{"compound": "protolytic elimination of HBr from SiBr4 + HI to form SiBr3I in the gas phase", "method": "PBE0-D3(BJ)//ωB97X-D3(BJ)", "298 K reaction enthalpy [kJ/mol]": 8.4}
{"compound": "gas-phase reaction B(OiPr)3 + H2S → B(OiPr)2(SH) + iPrOH", "method": "CCSD(T)//PBE0-D3(BJ)", "remark": "not checked against measurements", "ΔH_298K for the reaction [kJ/mol]": 71.6}